The reaction MoF5* + H2 → MoHF4* + HF on surface product of MoF<sub>6</sub> + N-H* → N-MoF<sub>5</sub>* + HF on a-Si<sub>3</sub>N<sub>4</sub> with 4.3 NH<sub>2</sub> and 4.3 NH sites per square nanometer (A = 1.16 nm², P = 10 Pa) was studied in transition-state theory on r2SCAN+rVV10 (remark: not checked against measurements; its edge-sharing tetrahedra may be unusually reactive; one patch of a glass that a learned potential made; the precursor's own reaction is doubtful; the saddle may be that of another motion; the slab has a lower form), where its log10 of the site-normalized net reaction rate in s⁻¹ at 150 °C, with competing channels neglected equals -13.7, its log10 of the site-normalized net reaction rate in s⁻¹ at 250 °C, with competing channels neglected equals -10.0, its log10 of the site-normalized net reaction rate in s⁻¹ at 350 °C, with competing channels neglected equals -7.6 and its log10 of the site-normalized net reaction rate in s⁻¹ at 450 °C, with competing channels neglected equals -5.9. The reaction Si(nPr)Cl3 → SiC3H7Cl2* + Cl* (Si(nPr)Cl3 = trichloro(propyl)silane) on bare Cu(111) surface (A = 0.88 nm², P = 10 Pa) was studied in transition-state theory on rev-vdW-DF2//r2SCAN+rVV10 (remark: this method missed its lab check on sticking probabilities; with estimated vibrations), where its log10 of the site-normalized net reaction rate in s⁻¹ at 150 °C, with competing channels neglected equals -6.2, its log10 of the site-normalized net reaction rate in s⁻¹ at 250 °C, with competing channels neglected equals -5.1, its log10 of the site-normalized net reaction rate in s⁻¹ at 350 °C, with competing channels neglected equals -5.2 and its log10 of the site-normalized net reaction rate in s⁻¹ at 450 °C, with competing channels neglected equals -6.2.